H interstitial in amorphous In-Hf-Zn-O (In:Hf:Zn = 3:1:2), sample #1, 145 atoms by DD-PBE0 (remark: a learned potential made the glass; not checked against measurements) -> E_CBM − ε(+1/-1) for the lowest-energy site at each q (hydride only at q = -1) -0.13 eV, trap depth below E_C of the (+1/-1) level, with the energetically preferred site taken for each charge 0.26 eV
NbAs (I41md), free-standing 0.68 nm thick (112) film, 6 atomic layers, unlike faces with the top one Nb-terminated, with 3.2 O atoms/nm² adsorbed in an ordered layer on the top face, 300 K, current along [1-10] by PBEsol + non-self-consistent spin-orbit coupling on rescaled r2SCAN geometries (remark: not checked against measurements; functionals differ widely on its moments) -> ballistic conductance per unit width at E − E_F = -0.2 eV 1.05 G₀/nm, ballistic conductance per unit width at E − E_F = -0.1 eV 1.53 G₀/nm, ballistic conductance per unit width at E − E_F = +0.1 eV 2.16 G₀/nm, ballistic conductance per unit width at E − E_F = +0.2 eV 2.45 G₀/nm
perovskite CaTiO3 with 1 Ca replaced by Sr and 1 Ti by Zr in a supercell of 8 formula units, SG P1, 1 SQS cell, unstressed, pc axes a ≤ b ≤ c by PBEsol on r2SCAN+rVV10 geometries (remark: not checked against measurements) -> avg. Ti Born effective charge (BEC, aa component) 6.75 e, site-averaged b-axis Born effective charge of titanium 6.61 e, average c-axis Born charge of titanium 6.56 e, avg. Zr Born effective charge (BEC, aa component) 6.39 e, site-averaged b-axis Born effective charge of zirconium 6.36 e, average c-axis Born charge of zirconium 6.49 e
a single Co adatom on θ-TaN(0001), with a full layer of NH in the places of the next N by rev-vdW-DF2 (remark: the same calculation in r2SCAN+rVV10 missed its lab check on barriers; an idealized termination) -> E_d (hopping, easiest direction) 1.062 eV
atomic H on tetragonal-phase WSi2(112), Si termination, precovered by 4.8 CH3 groups per nm², surface cell area 1.24 nm² by rev-vdW-DF2 (remark: this method missed its lab check on clean surfaces) -> formation energy with H2(g) as the reference state -0.36 eV, change in E_ads with respect to the pristine surface (positive = less strongly bound) 0.21 eV
SnO2 in non-crystalline form, reaction Sn-O + NH3 → Sn-NH2 + H-O of one molecule with one Sn-O bond, a single 2.04 Å bond, picked for its low product energy, between the attacked Sn (bound to 6 O) and the leaving O (bound to 2 Sn, bond angle 141°) by r2SCAN+rVV10 (remark: a learned potential made the glass) -> calculated band gap E_g at Γ of the pristine host (no molecule present) 1.26 eV, calculated Γ-point band gap of the supercell in the pre-reaction complex 1.18 eV, calculated Γ-point band gap of the cell at the transition state 1.02 eV, calculated band gap E_g of the simulation cell (Γ point, product) 1.15 eV
interstitially dissolved N in the subsurface region of IrAl(110) terminated by Al and Ir, least strongly bound atom of the N adlayer (5.9 nm⁻², 3 per cell), lowest-energy site at a depth of 2.15 to 4.3 Å, other adatoms remaining on the surface by BEEF-vdW on rescaled rev-vdW-DF2 geometries (remark: the same calculation in rev-vdW-DF2 missed its lab check on pure metals; the layer reconstructs the surface, and other reconstructions may be lower; a whole plane shifted sideways, so it may depend on the slab's size; reference state: metastable, as a structure with two adatoms bonded lies lower) -> relative energy vs. surface N 2.47 eV
Al3Ir (P63/mmc), unsupported 1.49-nm-thick nanosheet with (11-20) faces, made, 7-atomic-layer-thick film by PBEsol on rescaled r2SCAN geometries -> density of states at the Fermi level 0.201 states/(eV atom)
amorphous In-Ga-Zn oxide (In:Ga:Zn = 5:1:6), In atom (with a share of the trapped electrons; neighbours O at 2.10, 2.10 and 2.19 Å; nearest metal In at 3.02 Å; 1.81 Å from the defect) at an O vacancy (charge 0; the missing O was bonded to 2 In and 2 Zn; nearest metals In at 1.8 Å, In at 1.9 Å, Zn at 2.0 Å, Zn at 2.6 Å and Ga at 3.7 Å) by HSE06 ΔSCF on r2SCAN geometries (remark: not checked against measurements; a learned potential made the glass) -> In 3d binding energy relative to the average for indium in the defect-free film -0.80 eV
monoclinic HfO2 (P21/c), Ca on Hf's site next to N on O's site, charge +3, at a 3-fold site of O, C1 symmetry by r²SCAN (remark: the structure may be metastable in r2SCAN) -> N–O separation averaged over 2 neighbours of the defect's nitrogen atom (96-site supercell, single-k-point sampling) 1.404 Å, total spin magnetic moment 0 Bohr magnetons
amorphous multicomponent oxide with In, Ga and Zn cations in a mole ratio of 1:4:1, O atom (neighbours Ga at 1.84 Å (which has 4 O), Ga at 1.90 Å (5 O), Ga at 1.91 Å (3 O); 2.96 Å from the defect) at an O vacancy (charge 0; the missing O was bonded to 1 In and 2 Ga; nearest metals Ga at 1.3 Å, Ga at 1.7 Å, In at 2.5 Å, Ga at 3.1 Å and Ga at 3.4 Å), broadened by 1 eV, energy scale aligned to the experimental peak of ZnO by LAK with a full core hole on r2SCAN geometries (remark: such values missed their lab check; a learned potential made the glass) -> leading-edge position of the O K-edge XAS at σ_abs = 0.25 Mb 532.92 eV, spectral centroid E_c of the oxygen K-edge absorption in the range 528 to 548 eV 538.82 eV, O K-edge XANES peak energy (peak 1 of 2) 535.0 eV, O K-edge NEXAFS peak energy (2nd peak out of 2) 538.7 eV
HCO adsorbed on Cl-precovered Rh(211) with 5.6 Cl atoms per nm², surface cell area 1.07 nm² by optB88-vdW//rev-vdW-DF2 (remark: the same calculation in rev-vdW-DF2 missed its lab check on clean surfaces) -> formation energy (gas-phase references: CH4, H2O, H2) 1.53 eV, change in E_ads with respect to the pristine surface (positive = less strongly bound) 0.48 eV
GaN, S–P complex (S_N–P_N), charge +1, atom: Ga with 2 N at 1.89 Å, 1 P at 2.18 Å and 1 S at 2.25 Å, 2.2 Å from the defect by r2SCAN ΔSCF (remark: such values missed their lab check, which had only other elements) -> Ga 2p core-level shift (CLS) referenced to the ideal bulk crystal 0.56 eV, Ga 2p initial-state CLS vs. defect-free bulk 0.91 eV, ΔE_B(Ga 2p) due to final-state effects (vs. the pristine host) -0.35 eV
P/Mo(110), 1.8 phosphorus atoms per square nanometre, energetically most favourable site by rev-vdW-DF2 -> height of P relative to the top atomic plane of the clean surface 1.72 Å, minimum P–Mo interatomic distance 2.39 Å, q_Bader(P) -0.69 e
reaction cyclo[C(CH2)CHCCHCH]* → cyclo[C(CH2)CCCHCH]* + H* on Al-terminated D023-ZrAl3(110) by harmonic transition-state theory on optB88-vdW//rev-vdW-DF2 (remark: the same calculation in rev-vdW-DF2 missed its lab check on barriers) -> log10 of the rate constant of the forward reaction in s⁻¹ at 200 °C 5.5, log10 of the rate constant of the forward reaction in s⁻¹ at 300 °C 6.8, log10 of the rate constant of the forward reaction in s⁻¹ at 400 °C 7.8, log10 of the reverse rate coefficient in s⁻¹ per surface site at 300 °C, for unit coverages of the reacting species 4.5
β-Si3N4 (P63/m), Ti–Mg complex (Ti_Si–Mg_Si), spin magnetic moments of 1 and 0 μB in charge states +1 and 0, respectively by HSE06 (remark: from an extrapolated curve; such values missed their lab check) -> E_rel (q = +1, from the q = 0 geometry) 0.62 eV, mean number of phonons emitted (Huang–Rhys factor) on relaxing in charge state +1 from the charge 0 geometry 9.2
second transition state in the aqueous cleavage of the Ge-O bond of Ge(OH)3-OSiH3 (a cluster model of SiGe's oxide) by acid hydrolysis with H3O⁺, 2 further explicit waters, etchant at 1 mol/L, associative path; at this point: H transfer by ωB97M-V/SMD//B3LYP-D4 -> Ge(central)–O(leaving) Wiberg index 0.51, q_IAO(central Ge) 1.75 e, IAO-derived partial atomic charge on the O being displaced -0.89 e
monoclinic ZrO2 (P21/c), Hf–Cl complex (Hf_Zr–Cl_O), charge 0, spin 1/2, on the O site with 3 Zr at a mean 2.09 Å, about C1 symmetry, nucleus: Zr with 7 O at 2.03 to 2.32 Å, 4.02 Å from the atom with the most spin by HSE06 (remark: hardly checked against measurements for such a metal; much of the isotropic part may be the PAW potential's error; the isotropic part is numerically unsure by about 3 MHz; the orbital term is left out, and may be large; the isotropic part lacks core polarization) -> smallest-magnitude principal value of the ⁹¹Zr hyperfine tensor 3.12 MHz, intermediate-magnitude principal value of the ⁹¹Zr hyperfine tensor 3.58 MHz, zirconium-91 principal hyperfine coupling (largest in magnitude) 5.77 MHz
one Ne atom on free-standing monolayer 1H-MoS2 with a vacancy of one Mo and all its six S neighbours by transition-state theory on RPBE-D3(0) on r2SCAN+rVV10 geometries (remark: not checked against measurements; the empty opening is metastable; rough, by a factor of ten or more; no tunnelling) -> log10 of the permeation rate per pore in s⁻¹ from the gas at 1 bar and 25 °C -1.0, log10 of the permeation rate per pore in s⁻¹ from the gas at 1 bar and 400 °C 3.4
amorphous multicomponent oxide with In, Ga and Zn cations in a mole ratio of 5:1:3, O atom (bonded to 4 In; 2.62 Å from the defect) at an O vacancy (charge +2; the missing O was bonded to 3 In and 1 Zn; nearest metals Zn at 2.2 Å, In at 2.4 Å, In at 2.5 Å, In at 2.6 Å and In at 3.0 Å) by r²SCAN (remark: not checked against measurements; a learned potential made the glass; without the cell's charged background, about 0.2 eV higher per unit of positive charge; with the core hole its sign may differ) -> initial-state ΔBE(O 1s) vs. the O mean in the defect-free film 0.04 eV, defect-induced initial-state shift in the O 1s binding energy of the same atom 0.40 eV
substitutional Mo on the Al site near the interface of amorphous Al2O3 on monolayer MoS2, at a depth of 2.9 Å in amorphous Al2O3 from interface 1, 4-fold coordinated by O by HSE06+D3(BJ) (remark: one site in one model; shallow levels aren't counted) -> stable charge state with the Fermi level at the VBM of monolayer MoS2 2 e, stable charge state with the Fermi level at the conduction band minimum of monolayer MoS2 1 e
AlN, C-on-Al substitution, total spin moment of 0 μB in the -1 charge state and 1 μB in the -2 charge state, with a metastable structure in the -1 charge state by r²SCAN (remark: it has rearranged away from the named sites; one charge is never the lowest (negative U); other motions may carry the capture; one vibration describes it poorly; from an extrapolated curve; such barriers missed their lab check, and real ones can be far lower) -> hole capture barrier from Marcus theory (initial charge state -2) 0.81 eV
amorphous In-Zn-O with In:Zn = 1:1, In atom (bonded to 6 O; 3.56 Å from the defect) at an O vacancy (charge +2; the missing O was bonded to 2 In and 2 Zn; nearest metals Zn at 2.1 Å, In at 2.3 Å, Zn at 2.5 Å, In at 3.0 Å and In at 3.6 Å) by r²SCAN (remark: not checked against measurements; a learned potential made the glass; includes a lasting rearrangement of the glass; without the cell's charged background, about 0.2 eV higher per unit of positive charge; with the core hole its sign may differ) -> initial-state ΔBE(In 1s) vs. the In mean in the defect-free film 0.16 eV, defect-induced initial-state shift in the In 1s binding energy of the same atom 0.27 eV
amorphous In-Zn oxide (In:Zn = 1:5), Zn atom (bonded to 4 O; 2.94 Å from the defect) at interstitial H (charge +1; as a hydroxyl; nearest metals Zn at 2.3 Å, Zn at 2.4 Å, Zn at 2.6 Å, Zn at 2.7 Å and Zn at 2.8 Å) by r²SCAN (remark: not checked against measurements; a learned potential made the glass; includes a lasting rearrangement of the glass; without the cell's charged background, about 0.2 eV higher per unit of positive charge; with the core hole its sign may differ) -> initial-state ΔBE(Zn 1s) vs. the Zn mean in the defect-free film 0.11 eV, defect-induced initial-state shift in the Zn 1s binding energy of the same atom -0.12 eV
Pca2_1 Hf0.5Zr0.5O2 (101) slab in vacuum (8 cation layers), polarization along c, alternating Hf and Zr planes, 1 O per 37 Å² cell on each surface replaced by 2 Cl each by r2SCAN+rVV10 (remark: not checked against measurements; it may have no barrier to the lower form; only metastable) -> cation interlayer distance d_7,8, counted from the positive polar face 1.671 Å
clean Al(110) surface after addition of 6.7 Br/nm², recoil ejection of AlBr from the surface, outward normal recoil on the AlBr moiety as a whole, bridging ligands shared with neighbours included, surface coordination 7 Al-Al/1 Al-Br/1 Br-Al, Al 2.24 Å down from the highest atom, 0.90 nm² surface cell, 0 K by r2SCAN molecular dynamics (remark: not checked against measurements) -> est. post-escape outward K.E. of AlBr (recoil energy 3.651 eV) 0.21 eV, est. post-escape outward K.E. of AlBr (recoil energy 4.343 eV) 1.14 eV
Cl at the Σ11 (113)[1-10] symmetric tilt grain boundary in fcc Au, one solute atom per 0.71 nm² by r²SCAN (remark: not checked against measurements) -> E_seg^FS (substitutional site in bulk Au → most stable site on either fracture surface, negative = bound) -2.58 eV
gas-phase ion-pair formation e⁻ + Mg(EtCp)F → Mg(EtCp)⁺ + F⁻ + e⁻ by PBE0-D3(BJ)//ωB97X-D3(BJ) (remark: not checked against measurements) -> 0 K thermochemical threshold energy 9.09 eV
CdTe, Ir-on-Cd substitution by DD-RSH-CAM -> full width at half maximum of the emission band at 300 K for hole capture at charge -1 0.29 eV
gaseous RuCl(CO)4, name: tetracarbonylchlororuthenium by G0W0@ωB97X-D3(BJ)//ωB97X-D3(BJ) (remark: not checked against measurements) -> IE of occupied level 1, numbered from the top with degenerate levels merged 7.8 eV, IE of occupied level 2, numbered from the top with degenerate levels merged 9.6 eV, IE of occupied level 3, numbered from the top with degenerate levels merged 9.8 eV, IE of occupied level 4, numbered from the top with degenerate levels merged 9.8 eV, IE of occupied level 5, numbered from the top with degenerate levels merged 10.4 eV, IE of occupied level 6, numbered from the top with degenerate levels merged 10.7 eV
TiAlN2 (I41/amd), sulfur trapped by the aluminum vacancy, S-N coordination number 2, one Ti leaves its site to form the antisite Ti_Al, incl. vacancy formation, μ_S from S2(g), μ_Al from the pure element by RPBE on rescaled r2SCAN geometries (remark: not checked against measurements) -> solution energy E_sol excluding zero-point energy 5.10 eV, energy of dissolution (r2SCAN ZPVE included) 5.16 eV
reaction 1/2 [Cu(Me-amd)]2(g) + HCOOH(g) → Cu(s) + HMe-amd(g) + CO2(g) + 1/2 H2(g), HMe-amd: N,N'-dimethylacetamidine, Me-amd: N,N'-dimethylacetamidinate by rev-vdW-DF2 (remark: this method missed its lab check, putting depositions too far uphill) -> electronic energy of reaction -0.68 eV, Gibbs free energy of reaction at 200 °C and 1 bar partial pressure of each gas -1.46 eV, Gibbs free energy of reaction at 300 °C and 1 bar partial pressure of each gas -1.60 eV, Gibbs free energy of reaction at 400 °C and 1 bar partial pressure of each gas -1.74 eV